DFT results

At the r2SCAN meta-GGA level, interstitial H near the interface of SiO$_2$ on Si$_{0.5}$Ge$_{0.5}$(001) strained to Si (host a-SiO$_2$, depth from interface 2: 0.9 Å, bonded neighbors: 1 O at q = +1, 1 Si at q = -1) (remark: one site in one model; one charge is only metastable; its rebonding leaves an atom further out short of a bond; the same calculation in HSE06 missed its lab check) shows a (+1/0) charge transition level above the VBM of Si$_{0.5}$Ge$_{0.5}$ of -0.07 eV.